Simulation summary

PBEsol on r2SCAN geometries gives the point defect Pd(Nb) in NbN (P-6m2, #187) (chemical potentials bounded by the elemental phases or spontaneous vacancy formation, competing compounds not considered) (remark: not checked against measurements) a heat of solution of bulk palladium at the Nb-rich limit of 3.85 eV and a heat of solution of bulk palladium at the N-rich limit of 1.19 eV. HSE06 on r2SCAN geometries gives an In atom (neighbours O at 2.11, 2.11, 2.14, 2.15 and 2.28 Å; nearest metal Zn at 3.05 Å; 2.43 Å from the defect) at an O vacancy (charge +2; the missing O was bonded to 2 In and 2 Zn; nearest metals In at 2.4 Å, In at 2.4 Å, Zn at 2.5 Å, Zn at 2.5 Å and Zn at 2.8 Å) in amorphous indium zinc oxide with an atomic In:Zn ratio of 1:2 (remark: such values missed their lab check, which had only other elements; a learned potential made the glass; includes a lasting rearrangement of the glass) a ¹¹⁵In quadrupolar coupling constant C_Q of 324 MHz and an EFG asymmetry parameter η of 0.10. rev-vdW-DF2//r2SCAN+rVV10 gives the reaction O(surface) + H2S(g) → S(surface) + H2O(g) on initially bare tetragonal SrTiO3(001), SrO-ended, after replacing 7.4 O per nm² by S (A = 1.21 nm² per surface cell) (remark: not checked against measurements; a rebuilt layer, which a real surface needn't reach) a mean reaction energy between zero coverage and this coverage of -0.20 eV and a mean energy of reaction for raising the coverage from 5.0 per nm² to this value of 0.73 eV. PBEsol (partly with r2SCAN force constants) + T-matrix and Boltzmann transport predicts that interstitial Fe in beta-Si3N4 (P63/m) (neutral, 2 unpaired electrons, 1e20 defects/cm³, averaged over directions) (remark: the same calculation in r2SCAN missed its lab check; leaves out scattering by the defect's spin or reorientation; may not be converged in the phonon mesh; this method makes the pure crystal's conductivity far too high; rough, as an atom is too loosely held to be harmonic) has a lattice thermal conductivity κL at room temperature for a boundary mean free path of 20 nm of 18.6 W/(m K), a lattice thermal conductivity κL at room temperature for a boundary mean free path of 100 nm of 40.0 W/(m K) and a lattice thermal conductivity κL at room temperature for a boundary mean free path of 1000 nm of 72.5 W/(m K). rev-vdW-DF2 predicts that the reaction Ni(CH2CHCH2)(Cp)* → Ni(CH2CHCH2)* + (Cp)* on Ni/Si-terminated NiSi(111) precovered with 2.6 N(CH3)2 per nm² (1.16 nm² cell) (remark: this method missed its lab check on clean surfaces' barriers; the layer rearranges into a higher form than its reference, and a lower one may exist; the barrier may be too high, as the path starts above the reactants' lowest state) has an energy barrier for the surface reaction from the adsorbed initial state of 0.78 eV. BEEF-vdW on rescaled rev-vdW-DF2 geometries predicts that Co in place of one Ru atom 4.4 Å below the Ru(10-11) surface (remark: the same calculation in rev-vdW-DF2 missed its lab check on pure metals; a lower magnetic state may have been missed) has a substitutional formation energy referenced to ferromagnetic solid Co and to solid Ru of 0.40 eV. LAK on r2SCAN geometries predicts that an O atom (bonded to 3 In and 1 Zn; 3.66 Å from the defect) at interstitial H (charge +1; as a hydroxyl; nearest metals In at 2.6 Å, In at 2.7 Å, In at 2.7 Å, Zn at 2.8 Å and In at 2.9 Å) in amorphous indium zinc oxide with an atomic In:Zn ratio of 2:1 (remark: such values missed their lab check; a learned potential made the glass; includes a lasting rearrangement of the glass) has a C_Q (e²qQ/h) of ¹⁷O of 2.12 MHz. r²SCAN gives He bound to the W vacancy in WC (P-6m2, #187) (6 C and 8 W around the helium atom) (remark: rough, from a coarse k-mesh) a trace of the relaxation volume tensor of -0.6 Å3.